According to r²SCAN, a CaFe2O4-type strontium indium oxide(101) slab (top layer O (out of InO), then O, In (out of InO) and Sr, from the bulk band edges) has an ionization potential of 6.88 eV.